Calculated properties

We ran PBEsol+D3 on a CdIn₂GeAs₄(100) slab in #121 (9.0-Å-thick slab) (remark: doubtful: it includes the strain energy of another functional's geometry) and found that its E_surf is 1.14 J/m^2.
We ran HSE06 hybrid DFT on the (100) surface of CdZn4Te5 in I-4 (14.6 Å film) and found that its E_surf is 0.54 J/m^2.
We ran HSE06 hybrid DFT on a Mn₂CoAl(110) slab in #99 (8.0-Å-thick slab) (remark: doubtful: it includes the strain energy of another functional's geometry) and found that its E_surf is 1.25 J/m^2.
When a M-yttrium tantalate(110) slab (4.7-Å-thick slab) is calculated with DFT-LDA (remark: doubtful: it includes the strain energy of another functional's geometry), the E_surf is 1.35 J/m^2.
We ran DFT (PBEsol) on the (100) surface of Rh2InSn in I4/mmm (4.4 Å film) and found that its E_surf is 1.25 J/m^2.
We ran DFT-LDA on an In₃Te(001) slab in #62 (9.7-Å-thick slab) (remark: doubtful: it includes the strain energy of another functional's geometry) and found that its E_surf is 0.37 J/m^2.
When a RuRh₂Pd(10-10) slab in #166 (7.7-Å-thick slab) is calculated with HSE06 hybrid DFT (remark: doubtful: it includes the strain energy of another functional's geometry), the E_surf is 2.46 J/m^2.
When a Cu₂NiAsS₄(100) slab in #121 (7.8-Å-thick slab) is calculated with vdW-DF-C09 (remark: doubtful: it includes the strain energy of another functional's geometry), the E_surf is 0.78 J/m^2.
We ran DFT (PBEsol) on a Sc₄NS(010) slab in #12 (5.0-Å-thick slab) and found that its E_surf is 1.62 J/m^2.
We ran OFR2 on a TiWNi₂Si₂(100) slab in #11 (12.1-Å-thick slab) (remark: doubtful: it includes the strain energy of another functional's geometry) and found that its E_surf is 2.79 J/m^2.
We ran SOGGA on a ZrAuGa(110) slab in #62 (6.9-Å-thick slab) (remark: doubtful: it includes the strain energy of another functional's geometry) and found that its E_surf is 1.96 J/m^2.
We ran DFT (PBEsol) on a Pt₆Cu₅Sb(001) slab in #71 (17.8-Å-thick slab) and found that its E_surf is 2.19 J/m^2.
We ran PET-OMat-S (machine-learned potential) on the (10-10) surface of IrCo4Pt in P-3m1 (11.3 Å film) and found that its E_surf is 2.24 J/m^2.
We ran BEEF-vdW on a Pb₃SnSe₄(100) slab in #139 (9.1-Å-thick slab) (remark: doubtful: it includes the strain energy of another functional's geometry) and found that its E_surf is 0.26 J/m^2.
When a MgLaNi₂Ga₂(11-20) slab in #164 (4.2-Å-thick slab) is calculated with vdW-DF-C09 (remark: doubtful: it includes the strain energy of another functional's geometry), the E_surf is 1.48 J/m^2.
When a Cd₂HgSSe₂(100) slab in #119 (4.3-Å-thick slab) is calculated with HSE06 hybrid DFT, the E_surf is 0.21 J/m^2.
When a Mn₅Si(10-10) slab in #189 (7.3-Å-thick slab) is calculated with PET-OMat-S (machine-learned potential), the E_surf is 2.66 J/m^2.
We ran PET-OMAD-S (machine-learned potential) on a PtZnIn(110) slab in #216 (4.3-Å-thick slab) and found that its E_surf is 0.94 J/m^2.
We ran DFT (PBEsol) on the (100) surface of Hf2WSi2 in P4/mbm (9.9 Å film) and found that its E_surf is 2.81 J/m^2.
When a CdAlSbS(11-20) slab in #160 (10.6-Å-thick slab) is calculated with HSE06 hybrid DFT, the E_surf is 0.44 J/m^2.
We ran r2SCAN meta-GGA on the (001) surface of VO in P4/nmm (17.9 Å film) and found that its E_surf is 0.89 J/m^2.
When an Au₅CuSn₆(10-10) slab in #162 (12.9-Å-thick slab) is calculated with HSE06 hybrid DFT (remark: doubtful: it includes the strain energy of another functional's geometry), the E_surf is 0.68 J/m^2.
When the (010) surface of MgCdO2 in Pmmn (6.7 Å film) is calculated with DFT (PBEsol), the E_surf is 0.74 J/m^2.
We ran vdW-DF3-opt2 on a Sc₆FeZn₅(001) slab in #71 (20.6-Å-thick slab) (remark: doubtful: it includes the strain energy of another functional's geometry) and found that its E_surf is 1.45 J/m^2.